Simulation summary

MoRhNi2 (P4/mmm) / r2SCAN / enthalpy of formation: -0.01 eV atom⁻¹